DFT results

formula; functional; volume [Å³/atom]
Nb2AsC MAX phase; GGA-PBEsol; 14.0